DFT results

## Hg$_{3}$Pt$_{3}$Sc$_{2}$Zr (Amm2)
PET-OMAD-S (machine-learned potential) results
formation energy from the elements: -0.75 eV/atom

## Ta4Nb3W (P4/mmm), +1.6% uniaxial strain along [100]
LDA results
density of electronic states g(E) within roughly 0.2 eV on either side of the Fermi level: 1.266 states/eV per atom

## BaCu$_{3}$Si (P4/nmm)
r2SCAN results
density of electronic states g(E) within roughly 0.2 eV on either side of the Fermi level: 0.527 states/eV per atom

## PoTi (P6$_{3}$/mmc)
HSE06 results
remark: without LO-TO splitting
highest optical phonon frequency at Γ: 232 1/cm